near-interface Si dangling bond with two O and one Si back-bonds at SiO2 on Si(110), 1.4 Å into the amorphous SiO2 from interface 1, total charge 0, reaction: among the atoms of Si• + H2S, a step that breaks S-H and forms Si-H | RPBE (remark: one path at one site in one model; a more direct path may be much lower; not checked against measurements) | ETS relative to neutral DB + H2S(g): 1.71 eV